Computed values

Task: estimate the PW6B95-D3(BJ)//ωB97X-D3(BJ) result for the gas-phase formation of TaH2(CH3O)3 and SiH3OCH3 from TaH(CH3O)4 and SiH4 via ligand exchange (remark: not checked against measurements).
Answer: reaction enthalpy at 298 K 66.6 kJ/mol

Q: What does rev-vdW-DF2 give for inward diffusion of P at the Si-terminated TaSi2(10-12) surface (1.0 P atoms/nm², from its most stable site on the surface to that up to 2.15 Å deep) (remark: not checked against measurements)?
A: The overall barrier (without zero-point energy) is 4.28 eV.

Task: estimate the binary-encounter-Bethe (BEB) theory on G0W0 levels//ωB97X-D3(BJ) result for gaseous HNCO (name: isocyanic acid) (remark: not checked against measurements).
Answer: electron-impact ionization rate coefficient (Maxwellian electrons, kT = 2 eV) 4.8e-17 m³/s, electron-impact ionization rate coefficient (Maxwellian electrons, kT = 3 eV) 5.2e-16 m³/s, electron-impact ionization rate coefficient (Maxwellian electrons, kT = 5 eV) 4.3e-15 m³/s and electron-impact ionization rate coefficient (Maxwellian electrons, kT = 10 eV) 2.7e-14 m³/s

Q: What does HSE06 give for a Si atom (bonded to 2 O at 1.61 Å, 1 H at 1.69 Å and 1 Ge at 2.35 Å; bonded to the added H; 0.2 Å into the Si0.5Ge0.5 from the interface) at interstitial H (charge +1; 1.8 Å into the Si0.5Ge0.5 from the interface) in a stack of SiO2 on Si0.5Ge0.5(001) pseudomorphic to Si (remark: one small model of the interface; the alloy is an ordered stand-in; includes a wider rearrangement of the stack)?
A: The intrinsic-atomic-orbital (IAO) charge of Si (ground state) is 1.28 e.

Q: What does DD-RSH-CAM give for interstitial O in InAlP2 (space group P-4m2) (remark: a lower state may be missing; this method missed its lab check)?
A: The transition level above valence band (0/-2) is 1.83 eV and the transition level below conduction band (0/-2) is 0.55 eV.

Task: estimate the DD-r2SCAN result for the N_C–Be_Si center in 4H-SiC (in its lowest form at each charge) (remark: not checked against measurements).
Answer: relaxation volume (charge 0) -3.3 Å³, slope of the formation energy with tensile biaxial strain in the (001) plane (charge 0) 110 meV/%, slope of the formation energy with tensile strain under uniaxial stress along [100] (charge 0, minimum over orientations) 21 meV/% and slope of the formation energy with tensile strain under uniaxial stress along [100] (charge 0, maximum over orientations) 55 meV/%

Q: What does r2SCAN with HSE06 band edges give for Sr on Al's site in InAl3P4 (space group P-43m) (an ordered alloy, in the growth that favours it most, with chemical potentials relative to the elements of -2.39 eV for Sr and -1.25 eV for Al) (remark: not converged with the cell's size; the defect may not keep this charge in a larger cell; not checked against measurements)?
A: The formation energy with Fermi level at valence band top (charge +1) is 3.06 eV.

Task: estimate the ωB97M-V//ωB97X-D3(BJ) result for the protonolysis reaction SiI(CH3)3(g) + HI(g) → SiI2(CH3)2(g) + CH4(g) (remark: this method missed its lab check on activation energies).
Answer: activation enthalpy at 298 K (from separated reactants, singlet path) 151.8 kJ/mol

Task: estimate the LAK on r2SCAN geometries result for an O atom (bonded to 2 In, 1 Ga and 1 Zn; 3.18 Å from the defect) at an O vacancy (charge +2; the missing O was bonded to 2 In and 2 Ga; nearest metals In at 2.2 Å, Ga at 2.3 Å, Ga at 2.4 Å, In at 2.7 Å and Ga at 3.3 Å) in InGaZnO4 in the amorphous state (remark: such values missed their lab check; a learned potential made the glass).
Answer: quadrupole coupling C_Q of ¹⁷O 2.00 MHz

Task: estimate the r2SCAN result for an O atom (bonded to 2 Ga and 1 Zn; 1.84 Å from the defect) at interstitial H (charge -1; as a hydroxyl; nearest metals Zn at 2.3 Å, Ga at 2.5 Å, In at 2.7 Å, In at 3.0 Å and Ga at 3.1 Å) in In-Ga-Zn oxide (amorphous, 2:3:1 metal atomic ratio) (remark: such values missed their lab check; a learned potential made the glass; it may ionize in a larger cell; metals trap two of the electrons, and in HSE06 such forms are almost never as stable as charge +1; includes a lasting rearrangement of the glass).
Answer: quadrupole coupling C_Q of ¹⁷O -5.03 MHz and field-gradient asymmetry η 0.73

Task: estimate the r2SCAN on HSE06 geometries result for Al on Hf's site next to Y on Hf's site in monoclinic HfO2 (space group P21/c) (charge -1, spin 1/2, about C1 symmetry, nucleus: O with 1 Al at 1.88 Å, 1 Hf at 2.14 Å and 1 Y at 2.53 Å, with the most spin) (remark: this charge is never the stable one; in a test radical the isotropic part was over 25% off the all-electron value).
Answer: isotropic ¹⁷O hyperfine coupling a -82.8 MHz and axial ¹⁷O hyperfine coupling b (A∥ = a + 2b) -80.6 MHz

Q: What does transition-state theory on PBEsol give for Y₁ on H-passivated diamond(111) (one H per top C atom) (remark: the same calculation in r2SCAN+rVV10 missed its lab check on barriers; the prefactor is assumed, and may be tenfold off; only a scale, as the barrier is under 3 kT)?
A: The rate per path of hopping in the easiest direction (25 °C) is 5.7e+12 s⁻¹, the rate per path of hopping in the easiest direction (100 °C) is 7.3e+12 s⁻¹, the rate per path of hopping in the easiest direction (250 °C) is 1e+13 s⁻¹ and the rate per path of hopping in the easiest direction (400 °C) is 1.4e+13 s⁻¹.

Task: estimate the r2SCAN+rVV10 on rev-vdW-DF2 geometries result for an ordered monolayer of the phosphonic acid C6H7O3P (R-PO(OH)2 → RPO3H* + ½ H2, R = phenyl) on clean ZrN(100) (4.77 molecules per nm², 2 per cell) (remark: this kind of calculation missed its lab check; such changes were mostly too negative).
Answer: change in work function on coating 0.09 eV

Task: estimate the r2SCAN result for a Ga atom (bonded to 4 O; 3.25 Å from the defect) at an O vacancy with one H 2.7 Å away (charge -1; as H on metal; the missing O was bonded to 2 In and 2 Zn; the metals nearest to the vacant site are In at 1.7 Å, Zn at 1.9 Å, In at 2.0 Å, Zn at 2.7 Å and Ga at 3.6 Å) in In-Ga-Zn oxide (amorphous, 5:1:6 metal atomic ratio) (remark: such values missed their lab check; a learned potential made the glass; it may ionize in a larger cell; metals trap two of the electrons, and in HSE06 such forms are almost never as stable as charge +1; the sign means little, as η is near 1).
Answer: quadrupole coupling C_Q of ⁷¹Ga 20.6 MHz and field-gradient asymmetry η 0.91

Task: estimate the PBEsol result for randomly placed Sn atoms on Al sites in NiAl (space group Pm-3m) (11.8 per 100 lattice sites, or 24% of the Al sites).
Answer: root-mean-square displacement of the atoms from their lattice sites 0.11 Å and largest principal strain against the perfect crystal at equal volume (in any cell, uncertain by up to 2 points) 0.5 %

Q: What does ωB97X-D3(BJ) give for the gas-phase protolysis Hf(N(CH3)2)3Cp + CH3OH → Hf(N(CH3)2)3(CH3O) + CpH?
A: The Hf-C distance (reacting bond in the first reactant) is 2.51 Å, the Hf-C Mayer bond order (reacting bond in the first reactant) is 1.60, the Hirshfeld charge on the Hf in the first reactant is 0.63 e, the H-O distance (reacting bond in the second reactant) is 0.96 Å and the H-O Mayer bond order (reacting bond in the second reactant) is 0.98.

Task: estimate the BEEF-vdW + harmonic transition-state theory on rescaled rev-vdW-DF2 geometries and vibrations result for out-diffusion of F toward the Si-terminated hexagonal MoSi2(10-11) surface (the most weakly bound atom of an adsorbed layer of 9.8 F atoms/nm² (7 per cell), with the others left on the surface, from its most stable site 2.15 to 4.3 Å deep to that up to 2.15 Å deep) (remark: not checked against measurements; metastable, as a structure with a displaced host atom lies lower).
Answer: log10 of the rate constant in s⁻¹ (200 °C) 6.7, log10 of the rate constant in s⁻¹ (300 °C) 7.8 and log10 of the rate constant in s⁻¹ (400 °C) 8.5

Task: estimate the HSE06 on r2SCAN geometries result for an O atom (bonded to 3 Ga; 3.25 Å from the defect) at an O vacancy with one H 3.9 Å away (charge -1; as H on metal; the missing O was bonded to 2 Ga and 2 Zn; the metals nearest to the vacant site are Ga at 1.4 Å, Ga at 1.7 Å, Ga at 2.1 Å, Ga at 3.0 Å and Ga at 3.6 Å) in amorphous Ga-Zn oxide (Ga:Zn = 5:1) (remark: such values missed their lab check; a learned potential made the glass; metals trap two of the electrons; the sign means little, as η is near 1).
Answer: quadrupole coupling C_Q of ¹⁷O -4.42 MHz

Task: estimate the r2SCAN result for a Ga atom (bonded to 5 O; to 4 O without the defect; 3.79 Å from the defect) at an O vacancy holding one H (charge +1; as H on metal; the missing O was bonded to 1 Ga and 3 Zn; nearest metals Ga at 1.8 Å, Zn at 2.0 Å, Zn at 2.5 Å, Zn at 2.7 Å and Ga at 3.2 Å) in amorphous GaZnO_x (Ga/Zn = 1/5) (remark: not checked against measurements; a learned potential made the glass; without the cell's charged background, about 0.2 eV higher per unit of positive charge; with the core hole its sign may differ).
Answer: initial-state Ga 1s binding-energy shift (relative to its element's mean in the defect-free film) 0.25 eV and initial-state Ga 1s binding-energy shift (relative to the same atom without the defect) 0.15 eV

Q: What does ωB97M-V/C-PCM//B3LYP-D4 give for the aqueous oxidation of the Si-Si bond of Si(OH)3-SiH2PH2 (a cluster model of phosphorus-doped silicon) by H2O2 (3 further explicit waters, etchant at 1 mol/L, multistep oxidation) (remark: this method missed its lab check)?
A: The Gibbs energy barrier at 25 °C (largest rise from the reactants or any minimum reached first) is 98.9 kJ/mol and the log10 of the Eyring rate per bond in s⁻¹ (25 °C, 1 mol/L of etchant) is -4.5.

Q: What does HSE06 give for interstitial oxygen close to the interface between Al2O3 and Al0.25Ga0.75N(0001) (0.5 Å into the Al0.25Ga0.75N from interface 1, the Ga face, (0001), of Al0.25Ga0.75N against Al2O3, bonded to 1 Al + 3 Ga at charge +2, bonded to 1 Al + 2 Ga at charge -2) (remark: one site in one model; includes a wider rearrangement of the stack; the defect moves or rebonds away from this site; this method missed its lab check; includes rebonding)?
A: The vertical level above valence band of Al0.25Ga0.75N (charge +1 to 0) is 2.81 eV, the relaxation energy after the vertical transition (charge +1 to 0) is 1.51 eV and the mass-weighted displacement ΔQ between the charge states (+1/0) is 11.0 amu^½ Å.

Task: estimate the HSE06 result for the Zr_La defect in hexagonal La2O3 (space group P-3m1) (charge 0, spin 1/2, about Cs symmetry, nucleus: Zr with 5 O at 2.06 to 2.17 Å, part of the defect and with the most spin) (remark: not checked against measurements; this charge is never the stable one).
Answer: quadrupole coupling eQVzz/h of ⁹¹Zr -67.1 MHz and field-gradient asymmetry η 0.54

Task: estimate the ωB97X-D3(BJ) result for an intermediate in the gas-phase ligand metathesis CoCl2 + AlI3 → CoClI + AlClI2 (quartet, with both the old and the new bonds).
Answer: Al-Cl distance (bond that the reaction forms) 2.19 Å and Al-Cl Mayer bond order (bond that the reaction forms) 0.86

Q: What does HSE06 give for a Si vacancy near the interface of HfO2/SiO2 on Si0.75Ge0.25(001) strained to Si (3.1 Å into the Si0.75Ge0.25 from interface 4, the lower (001) face of Si0.75Ge0.25 against SiO2, at a site bonded to 2 Ge + 2 Si, Fermi level at the VBM of Si0.75Ge0.25, against Si) (remark: one site in one model; not converged with the cell's size; not checked against measurements)?
A: The formation energy (charge -1) is 3.98 eV and the formation energy (charge -2) is 4.64 eV.